Y3InN2 (space group P63/mmc), substitutional Bi on the Y site (BiY) (3-fold site), substitution level 1/18 by DFT (PBEsol) → substitution energy 2.5 eV
Ta2Pt9In (space group P4/mmm), substitutional Zr on the Ta site (ZrTa), substitution level 1/4 by r2SCAN meta-GGA → density of states within about 0.4 eV of the Fermi level 0.459 states/eV per atom